DFT results

| Compound | Symmetry | Theory | Remark | Volume [A^3/atom] |
|---|---|---|---|---|
| KHg4Bi2As | P4/mmm | r²SCAN | doubtful: it relaxed to a cell whose proportions differ from the given one's by over 8% | 30.9 |